According to PET-OMAD-S (machine-learned potential), La₂Ir₅PtCd (#8) (P = 20 GPa) has an average volume per atom of 17.2 A^3/atom.